How well do first-principles methods describe Sm3Ga5O12 (Ia-3d)?

Longitudinal speed of sound
- calculated, DFT-r2SCAN: 6.5 km/s
- expt.: 6.421 km/s (garnet, cubic, 293 K, Hill average of single-crystal constants, ultrasonic pulse)

Poisson's ratio
- calculated, DFT-r2SCAN: 0.29
- expt.: 0.285 (garnet, 293 K, Hill average of single-crystal elastic constants, ultrasonic pulse)

C11
- calculated, DFT-r2SCAN: 287 GPa
- expt.: 280.76 GPa (garnet, single crystal, 293 K)

Transverse speed of sound
- calculated, DFT-r2SCAN: 3.56 km/s
- expt.: 3.522 km/s (garnet, 293 K, Hill average of single-crystal elastic constants, ultrasonic pulse)